Relaxed structures from a DFT study of these cases:
- solid Fe(C7H9O)(C5H5) (C7H9O has SMILES CC(O)c1cc[cH-]c1); molecular crystal
- gaseous Fe(C7H9O)(C5H5) (C7H9O has SMILES CC(O)c1cc[cH-]c1)

They can include metastable forms, forms that only their symmetry keeps from distorting, and reference structures, such as a clean host or a free molecule. Many lattices were held, and may come from another functional.

The crystal (Fe(C7H9O)(C5H5)), relaxed in rev-vdW-DF2 with the lattice free:
{"group": "I4_1cd", "cell": {"a": 22.981, "c": 7.494}, "sites": [["C", "16b", 0.035, 0.0793, 0.5894], ["C", "16b", 0.0405, 0.4324, 0.9512], ["C", "16b", 0.044, 0.1374, 0.6538], ["C", "16b", 0.0598, 0.3254, 0.6554], ["C", "16b", 0.0747, 0.4033, 0.0841], ["C", "16b", 0.0801, 0.2928, 0.8063], ["C", "16b", 0.0823, 0.1346, 0.8046], ["C", "16b", 0.0921, 0.2279, 0.2659], ["C", "16b", 0.1089, 0.3538, 0.5759], ["C", "16b", 0.1418, 0.3008, 0.8198], ["C", "16b", 0.144, 0.2219, 0.3901], ["C", "16b", 0.16, 0.3387, 0.6769], ["Fe", "16b", 0.1005, 0.3786, 0.8355], ["H", "16b", 0.0066, 0.4302, 0.4373], ["H", "16b", 0.0091, 0.0671, 0.4736], ["H", "16b", 0.015, 0.3284, 0.6094], ["H", "16b", 0.0262, 0.177, 0.5955], ["H", "16b", 0.0528, 0.2676, 0.8968], ["H", "16b", 0.0542, 0.2039, 0.3169], ["H", "16b", 0.0583, 0.3747, 0.1884], ["H", "16b", 0.0807, 0.2742, 0.2509], ["H", "16b", 0.0996, 0.1715, 0.8784], ["H", "16b", 0.1031, 0.2105, 0.1331], ["H", "16b", 0.1078, 0.3831, 0.4616], ["H", "16b", 0.1346, 0.2433, 0.5183], ["H", "16b", 0.1701, 0.2829, 0.923], ["H", "16b", 0.2164, 0.2719, 0.405], ["O", "16b", 0.1924, 0.2531, 0.3078]]}

A free molecule (12 C, 1 Fe, 14 H and 1 O atoms), relaxed in rev-vdW-DF2:
28
pbc="F F F"
H 0.736 -3.234 -1.544
H -2.363 -0.606 -1.076
H -2.539 -2.056 -2.11
H -2.34 -2.243 -0.352
H -0.244 -1.13 -2.311
H 1.287 2.454 -1.504
H 1.936 2.975 1.077
H -1.269 1.56 -1.562
H -0.221 2.4 2.616
H -2.203 1.522 0.988
H 3.052 -0.007 1.254
H 1.021 -0.526 2.973
H 2.2 -0.61 -1.252
H -1.076 -1.461 1.542
O -0.225 -3.115 -1.654
C -2.035 -1.645 -1.224
C -0.53 -1.716 -1.412
C 0.629 2.345 -0.644
C 0.972 2.622 0.719
C -0.722 1.87 -0.674
C -0.168 2.317 1.533
C -1.215 1.852 0.672
C 2.08 -0.417 0.99
C 1.006 -0.692 1.898
C 1.63 -0.736 -0.332
C -0.104 -1.184 1.139
C 0.271 -1.208 -0.249
Fe 0.433 0.671 0.499

A free molecule (12 C, 1 Fe, 14 H and 1 O atoms), relaxed in rev-vdW-DF2:
28
pbc="F F F"
H 1.124 0.79 1.769
H 2.259 -3.022 0.908
H 3.075 -2.133 2.23
H 1.354 -2.592 2.389
H 2.5 -0.612 0.335
H -1.068 2.465 1.423
H -3 2.036 -0.426
H 1.342 2.35 0.155
H -1.797 1.639 -2.824
H 0.884 1.812 -2.455
H -2.942 -1.111 -0.037
H -1.597 -1.448 -2.367
H -1.112 -0.794 1.947
H 1.061 -1.327 -1.824
O 1.626 0.03 2.125
C 2.128 -2.254 1.684
C 1.716 -0.928 1.054
C -0.907 2.284 0.362
C -1.93 2.063 -0.617
C 0.364 2.212 -0.302
C -1.293 1.854 -1.884
C 0.123 1.942 -1.689
C -1.86 -1.141 -0.151
C -1.15 -1.319 -1.383
C -0.898 -0.971 0.895
C 0.253 -1.254 -1.097
C 0.415 -1.036 0.313
Fe -0.671 0.465 -0.535
